First-principles data

Q: What does r2SCAN+rVV10 on r2SCAN geometries give for cleavage along a (111) plane doped with Pd at Rh sites in Rh (Fm3̄m, No. 225) (4.0 Pd per nm² or 1 per 4 primitive cells of the plane, neutral cell, cut between atomic planes 2.19 Å apart) (remark: not checked against measurements; r2SCAN probably overstates the clean faces' magnetism)?
A: The relaxed work of separation (both faces together) is 5.02 J/m².